{"compound": "initially bare TiN(100), with N replaced by 2 O at 2.8 per nm²", "system": "recoil ejection of TiO3 from the surface, kick along the outward normal to the group TiO3 as a whole with ligands that it shared with its neighbours, which has 3 Ti-N and 8 O-Ti bonds to the surface and whose Ti lies 1.64 Å below the highest atom, 0.71 nm² cell at 0 K", "method": "r2SCAN molecular dynamics", "remark": "not checked against measurements", "est. post-escape outward K.E. of TiO3 (recoil energy 19.26 eV) [eV]": 0.59, "est. post-escape outward K.E. of TiO3 (recoil energy 20.67 eV) [eV]": 2.03}